DFT results

HSE06 gives GdErV2O8 (space group I-4m2) a max. atomic spin moment ms of 6.892 Bohr magnetons.

PBEsol gives the (100) facet of InGaP₂ (space group Pmn2₁) (8.0 Å thick) a VBM depth below vacuum of 5.32 eV.

PBE gives the (11-20) facet of HfMoN₂ (space group P-6m2) (5.9 Å thick) a WF of 3.99 eV.

PBE gives the (11-20) facet of InGaAlN₃ (space group P3m1) (6.6 Å thick) a VBM depth below vacuum of 5.41 eV.

RPBE predicts that the (001) facet of B1 hafnium(IV) carbide (14.0 Å thick) has a DOS within ~0.2 eV of EF of 0.145 states/eV per atom.

PBE predicts that the (110) facet of chalcopyrite zinc silicon diarsenide (4.0 Å thick) has an electron affinity χ of 4.20 eV.

HSE06@PBE predicts that the (100) surface of Ga2AlSb3 (space group Imm2) (8.7 Å film) has an electron affinity χ of 3.69 eV.

PBE gives a N-for-O substitution (site 3 of 3) in HfSn₃O₈ (space group C2/m) (with 4.17% nitrogen) a total magnetization of the cell of 1 Bohr magnetons and a max. atomic spin moment ms of 0.692 Bohr magnetons.

r2SCAN+rVV10 predicts that Zr2Sc4VTe2 (space group Amm2) (remark: doubtful: it includes the strain energy of another functional's geometry) has an excess enthalpy over a mechanical mixture of P-62m Zr₆VTe₂ and P-62m Sc₆VTe₂ of -30.02 meV per atom.

PBEsol predicts that the (100) surface of CuAl5 (space group Cmmm) (7.9 Å film) has a WF of 4.44 eV.

PBEsol+D3(BJ) predicts that a neutral vacancy on the Zn sublattice in CdZnTe₂ (space group R3m) (supercell size: 28 atoms, reference: pure elements) (remark: doubtful: it includes the strain energy of another functional's geometry) has a defect formation energy of 2.35 eV.

PBE+D3(BJ) gives the (11-20) surface of Al3NP2 (space group P3m1) (7.2 Å film) a VBM depth below vacuum of 5.69 eV.

r²SCAN gives a Fe-for-Co substitution (site 2 of 7) in Rh₃Co₇ (space group P3m1) (with 14.3% iron) a length of lattice vector a of 2.610 Å, a lattice parameter c of 20.39 Å, a mean dopant–neighbour distance over the 12 closest atoms of 2.537 Å and a relative change in volume per atom of 1.228 %.

vdW-DF-cx predicts that the (0001) surface of LaAu3 (space group P63/mmc) (4.7 Å film) (remark: doubtful: it includes the strain energy of another functional's geometry) has an E_surf of 1.44 J/m^2.

PBEsol predicts that Al₄Sb₃P (space group P-43m) has a refractive index difference ne − no of 0.000.

PBEsol gives the (111) surface of L12 Fe3Pt (space group Pm-3m) (8.6 Å film) a calculated band-gap energy of 0.00 eV.

r2SCAN+rVV10 predicts that a two-dimensional crystal of WSTe (space group R3m) (layer count 1) has a calculated minimum direct band gap of 1.796 eV.

PBE gives a neutral vacancy on the Cs sublattice (site 2 of 2) in Cs₂Rb₂Cl₃Br (space group Pmm2) (32-atom simulation cell, +0.8% equibiaxial strain parallel to (100), a {110} plane of the underlying tetragonal lattice) a calculated largest gap near EF of 4.603 eV and a calculated energy of the lowest unoccupied state relative to the highest occupied state of 0.000 eV.

PBE predicts that a neutral vacancy on the Se sublattice in Pb₄S₂SeTe (space group P-1) (supercell size: 32 atoms, reference: pure elements) (remark: doubtful: it includes the strain energy of another functional's geometry) has a defect formation energy of 1.97 eV.

PBE gives neutral antisite P on the Ga sublattice in Ga₂AlPAs₂ (space group Imm2) (supercell size: 30 atoms, reference: pure elements) a defect formation energy of 2.44 eV.

When SnO2 (rutile, P42/mnm) is measured, the electron affinity is 4.5 eV (approximate, from conduction band minimum versus vacuum). PBE predicts that the (0001) surface of SnO2 (space group P3221) (8.4 Å film) has an electron affinity χ of 5.37 eV.

PET-OMat-S (machine-learned potential) gives the (110) facet of Na₃Cl₂Br (space group I4/mmm) (11.4 Å thick) an E_surf of 0.12 J/m^2.

PBEsol gives the (001) facet of zirconium disulphide (ZrS₂) (space group P2₁/c) (15.6 Å thick) an electron affinity χ of 4.55 eV.

Experimentally, Sb2Se3 (Pnma) has an electron affinity of 4.15 eV. PBE+D3(BJ) predicts that a two-dimensional crystal of diantimony triselenide (Sb₂Se₃) (space group Pnma) (2-layer) has an electron affinity χ of 4.20 eV.